First-principles data

Cd(0001)/SnO(001) stack by r²SCAN+rVV10 => interface distance d_int 3.32 angstrom